DFT results

Within PET-OMAD-S (machine-learned potential), ZrTi2FeNi2 in P21/m (+2% biaxial strain in the (001) plane, other dimensions held) is found to have an energy relative to the unstrained cell of 11.39 meV/atom and a mean in-plane stress, positive in tension of 6.217 GPa.